Ti3Nb4WC8 in R-3m; r2SCAN; magnetization M 0.0 Bohr magnetons per atom
In4Te2S in P21212; r2SCAN+rVV10; shear modulus of elasticity 18 GPa; E-modulus 45 GPa
rhombohedral La4Sn3GeO14 in R-3m, (11-20) facet; r2SCAN; surface formation energy 1.8 J m-2
LaMn2ThTe8 in P4mm; r2SCAN+rVV10; mass per unit volume 6.42 g/cm^3; formation energy ΔEcp relative to the most competing phases 17 meV per atom; cohesive energy per atom 4.10 eV/atom; electronic density of states at the Fermi level N(EF) 0.14 per eV per atom
orthorhombic Pt2HgSb in Pbcm, (110) facet; r2SCAN; WF 4.6 eV
cubic ReIrBe2 in Fm-3m; r2SCAN; magnetization M 0.5 Bohr magnetons per atom
rhombohedral ZnGa4P4S in R3m; HSE06 with spin-orbit coupling where it matters, at 300 K; HSE06 electron DOS mass 1.69 m_e
triclinic Ca3YCoHf6Ti5O28 in P1; r2SCAN+rVV10; volume per atom 12 Å³ per atom